Computed values

Within LAK on r2SCAN geometries, a Ga atom (bonded to 4 O at 1.83 to 1.93 Å) in a-InGaZnO4 (no defects, quench #6) (remark: such values missed their lab check; a learned potential made the glass) is found to have a ⁷¹Ga QCC (C_Q) of 17.5 MHz.